Computed values

We ran HISS on amorphous indium gallium zinc oxide (In:Ga:Zn = 5:1:3 in atomic ratio) with interstitial oxygen (site forming a peroxide in charge state 0, one O bonded to Zn (1.97 Å) and In (2.35 Å), the other to two In (2.11 and 2.16 Å), Fermi level at the CBM, relative to ½O2) (remark: a learned potential made the glass; not checked against measurements, and a related check on crystals missed; one site in one model) and found that its ΔEf (charge 0) is 1.08 eV and its ΔEf (charge -2) is -0.69 eV.
We ran r²SCAN-D4//ωB97X-D3(BJ) on gaseous TaCl4(OEt) (name: tetrachloro(ethoxo)tantalum) (remark: not checked against measurements) and found that its VIE is 10.05 eV, its AIE is 9.50 eV, its EA (vertical) is 1.59 eV, its EA (adiabatic) is 1.87 eV and its negative-ion vertical detachment energy is 2.15 eV.
When the electron-impact fragmentation of SeH(CF3) gas into the anion SeH⁻ and the cation CF3⁺ is calculated with ωB97M-V//ωB97X-D3(BJ) (remark: not checked against measurements), the 0 K thermochemical threshold energy is 9.58 eV.
We ran PBE0-D3(BJ)//ωB97X-D3(BJ) on the gas-phase DEA reaction CuCl2 + e⁻ → CuCl + Cl⁻ (remark: not checked against measurements; the double hybrid and the other functionals disagree) and found that its 0 K thermochemical threshold energy is -0.76 eV.
We ran ωB97M-V//ωB97X-D3(BJ) on an intermediate of the gas-phase ligand exchange HfCl4 + Al(N(CH3)2)3 → Hf(N(CH3)2)Cl3 + Al(N(CH3)2)2Cl (singlet, with both the old and the new bonds) (remark: not checked against measurements) and found that its relative enthalpy at 298 K (vs. separated reactants) is -201.5 kJ mol⁻¹.
We ran HSE06 on a scandium substitutional on indium in c-indium sesquioxide (charge +1, spin 1/2, on the In site with 6 O at a mean 2.19 Å, about C1 symmetry, nucleus: In with 6 O at 2.14 to 2.35 Å, 2.35 Å from the atom with the most spin, mean of 2 alike) and found that its indium-115 quadrupole coupling constant eQV_zz/h is 179 MHz, its EFG asymmetry parameter η is 0.40, its integrated spin magnetization in the atom's Voronoi volume is -0.002 electrons, its local s-channel spin population (PAW-sphere projection) is -0.002 electrons, its PAW-sphere p spin population of the atom is -0.002 electrons and its d contribution to the site's PAW-sphere spin magnetisation is 0.001 electrons.
We ran CCSD(T)//ωB97X-D3(BJ) on the appearance of I⁺ from gaseous TiOI under electron impact (co-products: TiO + 2 e⁻) (remark: not checked against measurements; some of this molecule's thresholds have a large triples correction; includes a large, rough spin-orbit shift) and found that its 0 K thermochemical threshold energy is 13.53 eV.
When the reaction Mo(CO)6 → Mo(CO)5* + CO* at a full inhibitor layer of 1,3-dimethylimidazol-2-ylidene (bound by IMe → C5H7N2* + ½ H2; 2.6 per nm²), less one molecule per cell, on bare Mo(110) (1.54 nm² cell, gas at 10 Pa) is calculated with transition-state theory on r²SCAN+rVV10 (remark: not checked against measurements; from a constrained structure, not a true saddle; with estimated vibrations), the common logarithm of the net per-site reaction rate in s⁻¹ at 150 °C, competition from other reactions ignored is 4.2, the common logarithm of the net per-site reaction rate in s⁻¹ at 250 °C, competition from other reactions ignored is 4.2 and the common logarithm of the net per-site reaction rate in s⁻¹ at 350 °C, competition from other reactions ignored is 4.1.
When a Si dangling bond backed by two Si and one O near the SiO2/Si0.75Ge0.25(001) interface, with the Si0.75Ge0.25 strained to Si (0.7 Å into the Si0.75Ge0.25 from interface 2, total charge 0, reaction: Si• + H2O → Si-OH + H) is calculated with HISS (remark: one path at one site in one model; the released atom ends up bonded, not free; an end point may not be fully relaxed; more than one step, with one saddle converged; the path dips below its start; not checked against measurements), the ETS − EIS is 0.18 eV.
We ran RPBE + dilute-defect thermodynamics with r²SCAN vibrations on the titanium self-interstitial in tetragonal titanium trialuminide (I4/mmm) (Al-site Ti-Al dumbbell with approximate ⟨001⟩ orientation, Strukturbericht D0_22) (remark: not checked against measurements) and found that its log10 of the equilibrium defect concentration per lattice site at 400 °C in the stoichiometric crystal is -30.2, its base-10 logarithm of the equilibrium number of defects per lattice site at 400 °C in off-stoichiometric material with 0.2 at.% excess aluminum is -34.9 and its base-10 logarithm of the equilibrium number of defects per lattice site at 400 °C in off-stoichiometric material with 0.2 at.% excess titanium is -25.5.
We ran scalar-relativistic Hartree-Fock on the Pd–Sn pair (neutral atoms, isolated) (lowest electronic state found, head-on collision, vs. center-of-mass energy) (remark: not checked against measurements) and found that its internuclear separation at closest approach for E = 1 eV is 2.080 Å, its internuclear separation at closest approach for E = 3 eV is 1.951 Å, its internuclear separation at closest approach for E = 10 eV is 1.731 Å, its internuclear separation at closest approach for E = 30 eV is 1.498 Å, its internuclear separation at closest approach for E = 100 eV is 1.228 Å and its internuclear separation at closest approach for E = 300 eV is 0.969 Å.
When the reaction Cl* + MoOCl4 → MoOCl5* (bound by one of its O in the place of that Cl) on chlorinated m-HfO2(-111) (2.3 terminal Cl/nm², 6.9 bridging Cl/nm²) (supercell area 1.31 nm², p_gas = 10 Pa) is calculated with transition-state theory on rev-vdW-DF2//r²SCAN+rVV10 (remark: this method missed its lab check on sticking probabilities; includes the strain of a crowded layer), the activation energy for reaction out of the adsorbed state from the Arrhenius equation at 250 °C is 0.88 eV, the log10(k/s⁻¹) from the adsorbed state at 250 °C is 2.9, the log10 of the back-reaction rate constant in s⁻¹ at 250 °C is 8.5 and the log10(r_fwd / s⁻¹) per site at 250 °C, reverse reaction neglected is -5.8.
When Al–vacancy pair on the Pt sublattice in cubic platinum dialuminide (Fm-3m) is calculated with RPBE (remark: the same calculation in r2SCAN missed its lab check on diffusion in compounds), the effective defect formation energy in the stoichiometric compound at 300 °C is 2.78 eV.
When RhCl(PF3)2 + AlH3 → RhH(PF3)2 + AlH2Cl (gas-phase ligand exchange) is calculated with ωB97X-D3(BJ), the length of the reacting Rh–Cl bond in the first reactant is 2.26 Å, the Mayer bond order in reactant 1 of the Rh–Cl bond involved in the reaction is 0.86, the net charge on the Rh atom in reactant 1 by Hirshfeld partitioning is 0.13 e, the r(Al-H) for the reacting bond of reactant 2 is 1.59 Å, the Mayer bond order of the reacting Al-H bond in the second reactant is 0.95 and the q_Hirshfeld(Al) in reactant 2 is 0.49 e.
We ran r2SCAN on an As dangling bond (backed by one As, one Ga and one In) with added F near the interface of Al2O3 on As-terminated In0.5Ga0.5As(001) (In0.5Ga0.5As side of interface 2 with Al2O3 (lower In0.5Ga0.5As(001) face, As-terminated), distance 1.3 Å) (remark: one site in one model; the site was built around H, so may be tight; a lower structure may be missing; the passivant doesn't stay bonded at the defect; the defect moves or rebonds away from this site; not checked against measurements) and found that its binding energy of F relative to a free F atom (positive if bound), charge state -1 before and after binding is 4.32 eV, its binding energy of F in the p-type limit (EF at the In0.5Ga0.5As VBM, free-atom reference, positive if bound) is 4.32 eV, its energy released on binding a free F atom with the Fermi level in the middle of the In0.5Ga0.5As band gap is 4.37 eV and its Eb vs. free F atom (EF = Ec of In0.5Ga0.5As, > 0 if bound) is 4.46 eV.
We ran PBEsol on (Sc, F) co-doped rutile TiO2 with 1 Sc replacing Ti and 1 F replacing O in 16 formula units (lowest-energy arrangement identified, zero stress, space group Cm (No. 8), axes of the ideal rutile cell with a ≤ b) (remark: not checked against measurements) and found that its cell parameter a is 4.609 Å, its unit-cell edge length b is 4.609 Å, its unit-cell dimension c is 2.956 Å, its volume per formula unit is 31.40 Å3 and its max. cell-angle deviation from 90° is 0.3 °.